Compound; Symmetry; Functional; Mean atomic volume [Å³ per atom]
MgSc3O; Pm-3m; revTPSS; 17.9
TaAsO5; P4/nmm; DFT-r2SCAN; 12.8